alpha-aluminum oxide (#167), As incorporated on the O sublattice (As_O), spin state with total moment 1 μB for defect charge +4 and 0 μB for defect charge +3 / HISS (remark: it has rearranged away from the named sites; an unsure charge correction) / configuration coordinate displacement ΔQ for the +4/+3 transition 2.50 amu^½ Å / maximum ionic displacement between the +4 and +3 charge states 0.32 Å
wurtzite AlN (P63mc), Ga on Al's site next to Zn on Al's site, charge 0, spin 1/2, about Cs symmetry, nucleus: Al with 4 N at 1.87 to 1.90 Å, 1.9 Å from the atom with the most spin, mean of 2 alike / DD-PBE0 on HSE06 geometries / aluminum-27 nuclear quadrupole coupling eQV_zz/h 4.84 MHz / atomic spin population (Voronoi partitioning) -0.002 electrons
gas-phase ion-pair formation e⁻ + Si(tBu)F3 → Si(tBu)F2⁺ + F⁻ + e⁻ / CCSD(T)//ωB97X-D3(BJ) (remark: not checked against measurements) / reaction threshold energy from thermochemistry at 0 K 11.03 eV
ordered In0.25Al0.75As (#215), Ge incorporated on the In sublattice (Ge_In), ordered compound, μ_i set to the pure elements / r2SCAN with HSE06 band edges (remark: not checked against measurements) / energy of defect formation with the Fermi level at the gap centre 0.95 eV / stable charge state q at midgap E_F 1 e